First-principles data

We ran RPBE//r²SCAN+rVV10 on the etch step (*Si)2(*SiF)SiF + CF2(g) → (*Si)2SiF-CF2-*SiF (CF2 inserting into the Si-Si dimer bond) on silicon (100) surface in the 2×1 reconstruction with one fluorine atom at each end of every dimer (1.18 nm² slab model) (remark: r2SCAN+rVV10 missed its lab check on barriers; a barrierless path may exist) and found that its ΔE‡ relative to the adsorbed reactants is 0.30 eV, its barrier height relative to the separated reactants is 0.44 eV, its backward activation energy E_a,b is 2.22 eV and its overall barrier height (largest energy of any state relative to any preceding state) is 0.44 eV. When self-trapped holes (a peroxide at charge +2) in amorphous Ga-Zn oxide (Ga:Zn = 1:2) (on atoms within a few Å of an O site at the top of the valence band, originally bonded to Zn at 1.89 Å, Zn at 1.94 Å, Zn at 1.96 Å, Zn at 1.97 Å) is calculated with DFT (r2SCAN) (remark: a learned potential made the glass; not checked against measurements, and a related check on crystals missed; one site in one model; the holes would rather be in the valence band), the (+2/0) CTL below the CBM is 2.15 eV and the (+2/0) CTL above the VBM is -0.61 eV. We ran r²SCAN+rVV10 on MoOF4 adsorbed on a full inhibitor layer of acetylacetone (enol) (bound by Hacac → C5H7O2* + ½ H2; 3.4 per nm²), less one molecule per cell, on bare TiN(100) (1.78 nm² cell) (remark: not checked against measurements; its electronic state is in doubt) and found that its adsorption energy for molecular (undissociated) adsorption, negative if favorable is -3.64 eV. We ran PBEsol ΔSCF on r²SCAN+rVV10 geometries on a surface Ru atom (bonded to 6 Al and 4 Ru, and to Cl and Mo of the adsorbate; 0.2 Å above the adsorbate-free surface's top heavy atom) beside reacted MoOCl4 (split into Cl3MoO (on Al and Ru) and Cl (on Al and Ru)) on pristine RuAl(110) (θ = 1.00 nm⁻²) (remark: its lab check passed, but had no case like this; other products may be lower) and found that its Ru 3d5/2 relative binding energy (substrate line set to zero) is 0.23 eV. We ran r²SCAN ΔSCF on a hydrogen interstitial adjacent to a sulfur atom occupying an oxygen lattice site in α-quartz silicon dioxide (charge -1, atom: Si with 1 H at 1.48 Å, 3 O at 1.64 to 1.66 Å and 1 S at 2.40 Å, 1.5 Å from the defect) (remark: such values missed their lab check; the frozen core may make Si's shifts 10 to 20% too large) and found that its Si 2p core-level shift relative to the perfect crystal is -2.39 eV, its Si 2p initial-state CLS vs. defect-free bulk is -1.80 eV and its screening contribution to the Si 2p binding-energy shift with respect to the pristine crystal is -0.59 eV. We ran r²SCAN+rVV10 on one CO₂ molecule on suspended single-layer h-BN with a tetravacancy (one N plus its three neighbors) whose 6 edge atoms are substituted with O and found that its zero-point vibrational energy (ZPVE) correction at the penetration transition state, referenced to the free gas is 0.040 eV. We ran r²SCAN+rVV10 on the reaction [C6H5N]H* + MoO2Br2 → [C6H5N]MoO2Br* + HBr at a full inhibitor layer of aniline (bound by aniline + OH* → C6H6N* + H2O; 4.5 per nm²), less one molecule per cell, on a-Al₂O₃ (7.2 OH/nm²) (slab cell with a surface area of 1.11 nm²) (remark: one patch of a glass that a learned potential made; the slab has a lower form) and found that its reacting H-Br distance at the transition state is 1.59 Å, its reacting Mo-N distance at the transition state is 2.02 Å, its reacting N-H distance at the transition state is 1.55 Å and its reacting Mo-Br distance at the transition state is 3.34 Å. We ran RPBE ΔSCF on r²SCAN+rVV10 geometries on a surface Rh atom (bonded to 9 Rh, and to Cl of the adsorbate; level with the adsorbate-free surface's top heavy atom; one of 3 alike) beside reacted SiCl2 (split into ClSi (on Rh) and Cl (on Rh)) on uncovered (111) face of rhodium (θ = 1.01 nm⁻²) (remark: its lab check passed, but had no case like this; other products may be lower) and found that its binding energy E_b of the rhodium 3d5/2 level with respect to the Fermi energy after calibration to one experimental line is 306.90 eV and its Rh 3d5/2 relative binding energy (substrate line set to zero) is -0.32 eV. We ran PBEsol (partly with r²SCAN force constants) + T-matrix and Boltzmann transport on a silicon atom occupying a germanium lattice site in tetragonal germanium oxide (uncharged defects at 1E20/cm3, mean over crystal directions) (remark: the same calculation in r2SCAN missed its lab check) and found that its κ_L at 200 K is 69.7 W/m·K, its κ_L at 400 K is 29.5 W/m·K and its κ_L at 600 K is 18.8 W/m·K. We ran r²SCAN + transition-state theory with a kT/h prefactor on a dangling bond on an N atom bonded to two Si, near the Si₃N₄–Si(001) interface (0.1 Å into the amorphous Si3N4 from interface 1, total charge +1, reaction: N-H → bare N + H in a nearby bond) (remark: one path at one site in one model; a carrier stays in the bands, so the reacting atoms have another charge; not checked against measurements) and found that its log10 of the ZPE-corrected forward rate constant in s⁻¹ at 125 °C is -14.8, its log10 of the ZPE-corrected forward rate constant in s⁻¹ at 400 °C is -3.3, its zero-point-corrected log10 of the reverse reaction rate in s⁻¹ at 125 °C is 4.7 and its zero-point-corrected log10 of the reverse reaction rate in s⁻¹ at 400 °C is 8.3. We ran DFT (r2SCAN) on a zirconium atom occupying a titanium lattice site in rutile (titania) (q = 0) and found that its 6-atom average of the O net atomic charge (Bader) at 2.1 Å from the defect center is -1.21 e, its 2-atom average of the Ti net atomic charge (Bader) at 3.0 Å from the defect center is 2.33 e, its 4-atom average of the O net atomic charge (Bader) at 3.5 Å from the defect center is -1.18 e and its 3-atom average of the O net atomic charge (Bader) at 3.6 Å from the defect center is -1.17 e. When Pca2₁ Hf₀.₅Zr₀.₅O₂ ((101) film, -3% epitaxial strain, one Hf₁₆Zr₁₆O₆₄ SQS supercell) is calculated with HSE06 on r²SCAN+rVV10 geometries (remark: not checked against measurements), the calculated band gap is 5.77 eV.